| Compound | Space group | Case | Functional | Result |
|---|---|---|---|---|
| SnPb₄Se₂Te₃ | Imm2, No. 44 | - | DFT (r2SCAN) | average volume per atom 32.3 A^3/atom |
| WNi3 | Pm-3n | Pt substituting for Ni, 8.33% Pt | SG4 | near-Fermi-level density of states (DOS, window half-width ≈ 0.4 eV) 0.401 states/eV per atom |
| Mn₆Fe₂Co intermetallic | Immm, No. 71 | - | DFT-PBEsol | theoretical density 8.665 g/cm³; average nearest-neighbour interatomic distance 2.386 Å; unit cell dimension a 2.757 Å; unit-cell parameter b 8.293 Å; c-axis lattice parameter 8.387 Å; Fe–neighbour distance averaged over the 8 closest atoms 2.414 Å |
| NbW₂Mo intermetallic | Immm, No. 71 | - | hybrid DFT (HSE06) | average volume per atom 16.1 A^3/atom |